Q: What does PBEsol on HSE06 geometries give for oxygen at an interstitial site (O_i) in 4H-SiC (4H polytype, charge state -1, S = 1/2, approximately Cs symmetry) (remark: this charge is never the stable one; probably depends on the cell's size)?
A: The net spin on all the C atoms is 0.33 electrons, the net spin on all the O atoms is 0.01 electrons and the net spin on all the Si atoms is 0.67 electrons.